Calculated properties

crystal	symmetry	system	method	remark	result
Pt<sub>3</sub>W<sub>2</sub>	I4/mmm	with the lattice vectors of Cr<sub>2</sub>Pt<sub>3</sub>	r2SCAN	doubtful: it relaxed to a cell whose proportions differ from the given one's by over 8%	density of states N(E) averaged over approximately E<sub>F</sub> ± 0.2 eV 0.718 states/eV per atom
HfZrTiTe6	P3m1	-	rVV10	-	density of states N(E) averaged over approximately E<sub>F</sub> ± 0.2 eV 0.414 states/eV per atom; Hill shear modulus 19.46 GPa; Young's modulus E in the Hill approximation 48.30 GPa; elastic stiffness c11 71.53 GPa; elastic stiffness c12 16.64 GPa; elastic stiffness c13 16.31 GPa
Sn<sub>2</sub>AuNi<sub>2</sub>	P3m1	-	BLYP	-	density of states N(E) averaged over approximately E<sub>F</sub> ± 0.2 eV 0.492 states/eV per atom
MgZr<sub>3</sub>	Pmmm	with the lattice vectors of Zr<sub>3</sub>Zn	r2SCAN	-	density of states N(E) averaged over approximately E<sub>F</sub> ± 0.2 eV 0.913 states/eV per atom; ħω_p (directional average) 4.120 eV; ⟨ρλ⟩ (orientational average) 12.45 10⁻¹⁶ Ω m²
Al<sub>2</sub>B<sub>2</sub>SbAs<sub>3</sub>	Cm	-	PBEsol	-	density of states N(E) averaged over approximately E<sub>F</sub> ± 0.2 eV 0.111 states/eV per atom
Ag<sub>4</sub>PdNi	Pmmm	with the lattice vectors of PtPdAg<sub>4</sub>	PBEsol	-	density of states N(E) averaged over approximately E<sub>F</sub> ± 0.2 eV 0.526 states/eV per atom
Ga<sub>2</sub>PtRh<sub>3</sub>	P-3m1	with the lattice vectors of Rh<sub>3</sub>NiGa<sub>2</sub>	LDA	-	density of states N(E) averaged over approximately E<sub>F</sub> ± 0.2 eV 0.503 states/eV per atom
SnIn<sub>4</sub>Sb	P4mm	-	LDA	-	density of states N(E) averaged over approximately E<sub>F</sub> ± 0.2 eV 0.455 states/eV per atom